Calculated properties

We ran DFT-HSE06 on FH7Lu8O8 (R3m) (under an applied pressure of 20 GPa) and found that its ΔV/V_0 is -11.53 %.